## hexagonal Ti4SiN3 (P6_3/mmc), (10-10) face
PBEsol results
work function: 3.34 eV

## tetragonal Fe3Co (P4/mmm), (112) face
r2SCAN results
work function: 4.23 eV